First-principles data

formula & space group & system & functional & remark & result & experimental value \\
\hline
Pd diffusion along the Σ5 (210)[001] symmetric tilt grain boundary in fcc Cu & - & - & PBEsol & the same calculation in r2SCAN missed its lab check & E_seg relative to the most stable bulk Cu site (negative = bound) -0.32 eV & - \\
alpha-quartz germanium dioxide & P3121 & nearest-neighbor N(O)–H(i) pair, charge 0 & r2SCAN & - & average net Bader charge of 2 germanium atoms at a distance of 2.0 Å from the defect centre 2.44 e; average net Bader charge of 2 oxygen atoms at a distance of 2.7 Å from the defect centre -1.27 e; Bader charge of one O atom 2.9 Å from the defect center -1.27 e; Bader charge of one O atom 3.0 Å from the defect center -1.26 e; average net Bader charge of 2 oxygen atoms at a distance of 3.1 Å from the defect centre -1.26 e; average net Bader charge of 3 oxygen atoms at a distance of 3.2 Å from the defect centre -1.26 e & - \\
monoclinic zirconia & P21/c & Y(Zr), charge +1, spin 1, about C1 symmetry, nucleus: Zr with 7 O at 2.09 to 2.17 Å, 2.17 Å from the atom with the most spin & HSE06 & a lower, rearranged state exists; the isotropic part lacks core polarization & anisotropic component (A∥ − A_iso)/2 of the ⁹¹Zr hyperfine tensor 0.22 MHz & - \\
monoclinic HfO2 & P21/c & Sn on Hf's site next to Ti on Hf's site, charge +1, spin 1/2, about C1 symmetry & PBEsol on HSE06 geometries & - & N↑ − N↓ summed over all Hf atoms -0.03 electrons; N↑ − N↓ summed over all O atoms 1.06 electrons; N↑ − N↓ summed over all Sn atoms 0.00 electrons; N↑ − N↓ summed over all Ti atoms -0.03 electrons & - \\
reaction 22 HfSi(s) + Hf(CH3)2Cp2(g) → 11 HfSi2(s) + 12 HfC(s) + 8 H2(g) & - & - & optB88-vdW//rev-vdW-DF2 & this method missed its lab check, putting depositions too far uphill & E_elec(products) − E_elec(reactants) -7.39 eV; free energy change of the reaction at 200 °C, 1 bar of each gas -13.08 eV; free energy change of the reaction at 300 °C, 1 bar of each gas -13.83 eV; free energy change of the reaction at 400 °C, 1 bar of each gas -14.63 eV & - \\
reaction Al(N(CH3)2)(Cp)* → Al(N(CH3)2)* + (Cp)* on Al-terminated D023-ZrAl3(110) & - & - & rev-vdW-DF2 & this method missed its lab check & transition-state energy relative to the adsorbed reactant 0.54 eV & - \\
hydroxylated (101) face of α-cristobalite (SiO2) bearing 4.9 Q³ silanols per nm² & - & etch step (*O)3SiBr + HF(g) → (*O)3SiF + HBr(g) (HF replacing Br), 1.63 nm² cell & HSE06-D3(BJ)//r2SCAN+rVV10 & not checked against measurements & adsorption energy of the pre-reaction complex (negative if exothermic) -0.58 eV & - \\
hydrogenated amorphous silicon carbon nitride (SiCN:H) with 21 at.% H (model composition Si46N32C26H28) & - & reaction Si-N + HCl → Si-Cl + H-N of one molecule with one Si-N bond, lowest found in a search over such bonds & PBE0-D3(BJ) on r2SCAN+rVV10 geometries & the same calculation in r2SCAN+rVV10 missed its lab check on reaction energies; the glass is a bond-switching model; this glass's gap and easiest reactions may be those of defects & E(product) − E(empty glass) − E(free molecule) -1.61 eV & - \\
2H-aluminum nitride & - & nearest-neighbor Sc(Al)–Vac(Al) pair, charge 0, spin 3/2, about Cs symmetry, nucleus: Al with 4 N at 1.88 to 1.89 Å, 1.89 Å from the atom with the most spin, mean of 2 alike & DD-PBE0 on HSE06 geometries & the isotropic part lacks core polarization & isotropic ²⁷Al HFCC -7.54 MHz; ²⁷Al dipolar hyperfine coupling b (A∥ = a_iso + 2b) 0.49 MHz & - \\
second intermediate species in Si–N bond rupture via HF attack on SiF3-NHSiH3 (a molecular model of silicon nitride) in water & - & 4 further explicit waters, etchant at 1 mol/L, associative path; at this point: adduct & B3LYP-D4/C-PCM & - & Si–N(leaving group) distance 1.926 angstrom & - \\
cleavage of the Ge–Si bond by aqueous OH⁻ in the GeH2(SiH3)-SiH3 cluster model of SiGe & - & 1 further explicit water, etchant at 1 mol/L, direct path with no adduct & DLPNO-CCSD(T)/CBS//B3LYP-D4 plus ωB97M-V/SMD solvation & this method missed its lab check; with so few waters the barrier may be far off; ωB97M-V's barriers for Ge and SiGe are far above those from measured etch rates & ΔG‡ at 25 °C (maximum rise in G from the reactants or any prior minimum) 101.8 kJ/mol; common logarithm of the transition-state theory (TST) rate per bond per second in 1 molar etchant at 25 °C -5.0 & - \\
pristine Ru(0001) surface & - & reaction Ru(EtCp)2 → Ru(EtCp)* + EtCp* (dissociative adsorption), 1.01 nm² cell & rev-vdW-DF2//r2SCAN+rVV10 & r2SCAN+rVV10 missed its lab check on barriers; a higher saddle may lie on the way; crowded by its periodic images; the saddle covers only a later part of the step; the saddle covers only part of the step & energy barrier of the reverse step 1.52 eV & - \\
diamond-cubic Ge & Fd-3m & In on Ge's site next to a vacancy of Ge, net spin 1 μB at charge -2 and 0 μB at charge -3 & HISS & it has rearranged away from the named sites; such barriers missed their lab check, and real ones can be far lower & classical electron-capture energy barrier from the crossing of the configuration-coordinate curves, initial charge -2 0.66 eV; Eb (Marcus), electron capture, q = -2 0.90 eV & - \\
amorphous In-Zn-O with In:Zn = 1:3 & - & Zn atom (bonded to 4 O; 2.95 Å from the defect) at interstitial H (charge -1; as a hydroxyl; nearest metals In at 2.6 Å, Zn at 2.7 Å, In at 2.7 Å, Zn at 2.9 Å and Zn at 2.9 Å) & HSE06 on r2SCAN geometries & such values missed their lab check; a learned potential made the glass; it may ionize in a larger cell; metals trap two of the electrons, and in HSE06 such forms are almost never as stable as charge +1; includes a lasting rearrangement of the glass & C_Q(⁶⁷Zn) -22.3 MHz & - \\
substitutional Hf at a site 0.7 Å below the Mo(111) surface & - & - & r2SCAN+rVV10 on rescaled rev-vdW-DF2 geometries & the same calculation in rev-vdW-DF2 missed its lab check on pure metals & energy to replace one molybdenum atom with hafnium using the elemental solids as reservoirs -0.19 eV; energy of the impurity at this site relative to the same kind of site 5.2 Å deep (negative means more stable here) -0.06 eV & - \\
wurtzite zinc oxide & - & Ni(Zn), net spin 3 μB at charge +1 and 2 μB at charge 0 & r2SCAN & this method missed its lab check & E(+1/0) - E_VBM 0.55 eV; E_CBM - E(+1/0) 0.71 eV & ZnO (P63mc): defect level below the conduction band 0.036 eV (single crystal, for Ni, donor, Ni 7.0e17 cm-3, Hall effect vs temperature) \\
the aqueous cleavage of the Si-H bond of Si(OSiH3)(SiH3)2-H (a cluster model of silicon's native oxide) by HF2⁻ with NH4⁺ & - & 3 further explicit waters, etchant at 1 mol/L, its parts already together, associative path & LC-ωPBE-D3(BJ)/SMD//B3LYP-D4 & this method missed its lab check & ΔG‡ at 25 °C (maximum rise in G from the reactants or any prior minimum) 67.8 kJ/mol; log10 k (Eyring, per bond, k in s⁻¹, 25 °C, 1 M preassociated etchant) 0.9 & - \\
TiF4* dissociation to TiF3* + F* on the Ti5Si3(0001) surface exposing both Si and Ti & - & - & RPBE//rev-vdW-DF2 & the saddle has no imaginary mode on a rigid slab; the program warned about an electronic state; the top lies below the separated reactants or products & apparent activation barrier, referenced to the gas-phase reactant -1.12 eV & - \\
amorphous InGaZnO4 surface model (OH coverage = 6.9 nm⁻²) & - & band of the bend of OH bonded to two Zn (mixed with the bend of OH bonded to Ga and In; the lower in wavenumber of 2 such; one mode per cell) at the reacting site before the step O-SiH2(NEt2)* + H2O → O-SiH2(OH)* + HNEt2 (earlier: SiH2(NEt2)2 binds at O-H and loses NEt2 as HNEt2), 1.2 nm² cell & r2SCAN+rVV10 & not checked against measurements; one small patch, and a learned potential made the glass & infrared intensity per cell for polarization perpendicular to the surface 0.9 km/mol & - \\
cubic zinc telluride & - & Si(Zn), neutral, Si relaxed off the site, like an interstitial beside a vacancy & r2SCAN & - & on-site spring constant k_min of silicon in the most compliant direction 3.9 eV/Å²; Si self-force constant in the principal direction of intermediate stiffness 6.3 eV/Å²; on-site force constant of Si along the stiffest direction 6.3 eV/Å² & - \\
amorphous In-Ga-O with In:Ga = 1:2 & - & O atom (bonded to 3 In and 1 Ga at 1.93 to 2.33 Å), defect-free, quenched sample 8 & r2SCAN with semicore states & such values missed their lab check; a learned potential made the glass & electric quadrupole coupling constant C_Q of the O-17 nucleus 2.38 MHz & - \\
amorphous In-Ga-O with In:Ga = 2:1 & - & H atom (neighbours Ga at 1.57 Å (which has 3 O), In at 2.19 Å (5 O), In at 2.32 Å (5 O); nearest O at 2.40 and 2.58 Å) at an O vacancy holding one H (charge +1; as H on metal; the missing O was bonded to 2 In and 2 Ga; nearest metals In at 1.9 Å, Ga at 2.0 Å, In at 2.1 Å, Ga at 2.9 Å and Ga at 3.6 Å) & LAK on r2SCAN geometries & such values missed their lab check, which had only other elements; a learned potential made the glass; includes a lasting rearrangement of the glass & ²H quadrupole coupling constant C_Q 0.076 MHz; quadrupolar asymmetry parameter ηQ 0.32 & - \\
Ga DB (As_2O back-bonded) near Al2O3/In0.5Ga0.5As(001) with cation termination & - & 0.5 Å into the In0.5Ga0.5As from interface 1, the upper cation-terminated (001) face of In0.5Ga0.5As against Al2O3, total charge 0, reaction: among the atoms of Ga• + HCl, a step that breaks As-In, In-O, O-Al and Cl-H and forms In-O, In-Cl, Ga-H and Al-O & RPBE & one path at one site in one model; an end point may not be fully relaxed; the reactants have a lower arrangement; not checked against measurements & reaction energy (negative = exothermic) -0.02 eV & - \\
ClF3 on W(110) bearing a (2×1) half layer of O at threefold sites & - & coverage 0.88 per nm², reacted: split into Cl (on W) and 3 × F (on W), 3 Cl-F bonds opened & vdW-DF2 & not checked against measurements & energy change on reactive adsorption of the gas-phase molecule (negative if exothermic) -10.94 eV & - \\
a shorted capacitor of polar (Pca21) HfO2 (111) between Ru(0001) electrodes & - & 6 cation planes thick, hcp Ru strained to fit the film, abrupt single-domain model, polarization counted from cubic fluorite, with 1/2 O removed and 1/2 N added for each outermost cation at its top interface, polarized toward the top interface, at the interface that the polarization points away from & r2SCAN+rVV10 & not checked against measurements & O(film)–Ru(electrode) contacts per unit interface area 11.1 per nm²; length of the shortest contact between oxygen in the film and ruthenium in the electrode 1.98 angstrom; ⟨d⟩ of O(film)–Ru(electrode) contacts 2.22 angstrom; Hf(film)–Ru(electrode) contacts per unit interface area 33.4 per nm²; length of the shortest contact between hafnium in the film and ruthenium in the electrode 2.96 angstrom; ⟨d⟩ of Hf(film)–Ru(electrode) contacts 3.43 angstrom & - \\
2H-molybdenum ditelluride & - & Ba(Mo), in the growth that favours it most, with chemical potentials relative to the elements of -4.14 eV for Ba and -0.77 eV for Mo & r2SCAN+rVV10 with HSE06 band edges & not converged with the cell's size; the defect may not keep this charge in a larger cell; not checked against measurements & defect formation energy at the valence band maximum (q = +2) 6.10 eV & - \\
4H-SiC & P63mc & Cl on C's site next to vanadium (V, which isn't a vacancy) on Si's site, in its lowest form at each charge & HSE06 & the spin is unsure; not checked against measurements & charge-state +1 relaxation volume, Fermi level pinned to the valence band edge 15.0 Å3; defect relaxation volume in charge state +1 at EF = E_CBM 15.3 Å3; ∂E^f/∂ε_biax, (001) plane, tensile ε > 0, q = +1, EF = VBM -536 meV/%; strain derivative of the defect formation energy for uniaxial stress along [100] (tensile strain positive), charge state +1, EF at the VBM, minimum over defect orientations -217 meV/%; upper limit over orientations of the formation energy vs. tensile strain slope, uniaxial stress along [100], charge +1, Fermi energy at the valence band edge -202 meV/% & - \\
β-Si3N4(0001) with 6.0 Si-H and 6.0 NH per nm² & - & etch step (*N)2(*NH)SiH + HF(g) + NH3(g) → (*N)2(*NH)SiF + H2(g) + NH3(g) (HF replacing H, with NH3 as the proton's relay), 1.50 nm² cell & r2SCAN+rVV10 & not checked against measurements & energy change on co-adsorbing the two unreacted molecules (negative means bound) -1.20 eV; ΣE(isolated products) − ΣE(isolated reactants) -1.62 eV; ΔE (separated reactants → adsorbed products) -1.98 eV; E(both gaseous products desorbed) − E(both adsorbed) 0.36 eV & - \\
Ni substituting for Ru at the Σ5 (210)[001] symmetric tilt grain boundary in CsCl-type RuAl & - & substituting for Ru 1.5 Å from the boundary plane, one solute atom per 1.19 nm² & r2SCAN & not checked against measurements & solute segregation energy, referenced to a substitutional site in bulk RuAl (negative values favour segregation) 0.12 eV & - \\
ditungsten carbide (W2C) & P-31m & Sb(C), the lowest of the inequivalent sites & PBEsol on r2SCAN geometries & not checked against measurements & solution energy of Sb relative to bulk Sb and diamond 7.47 eV & - \\
electron-attachment-induced ligand dissociation of gaseous W(CO)4(thf) into W(CO)4⁻ and THF & - & thf: tetrahydrofuran & B2GP-PLYP-D3(BJ)//ωB97X-D3(BJ) & not checked against measurements & thermochemical threshold at 0 K -0.25 eV & - \\
substitutional P on Co sites at the CoSi(001)/TiN(111) interface (B20 CoSi, N-terminated TiN) & - & one solute atom per 1.15 nm², matched at 6:15 surface cells, rotated by 0°, TiN strained by 1.5% and -2.4% & PBEsol & not checked against measurements; an idealized interface, with no sites tried inside the TiN; the interface was relaxed in a higher electronic state; the solute relaxes over 1 Å off that site & minimum segregation energy over all sites, relative to a substitutional site in bulk CoSi (negative if bound) -3.26 eV & - \\